crystal  symmetry  case  method  result
PdGa2F8  C2/m  at 1 GPa  SCAN0  computed bandgap 3.97 eV
Zr2FeNi9  P4/mmm, tetragonal  -  EAM (force field)  shear modulus (VRH average) 47.71 GPa; E_VRH 128.8 GPa; elastic constant C11 191.6 GPa; elastic constant C12 95.50 GPa; elastic constant C13 136.8 GPa; elastic constant C33 163.7 GPa
Mo2TiTe6  C2/m, monoclinic  -  rev-vdW-DF2  mean distance between the titanium site and the 6 closest atoms 2.741 Å
Hf3Sc3CoSb2  P-62m, hexagonal  -  rSCAN  average volume per atom 21.2 Å^3/atom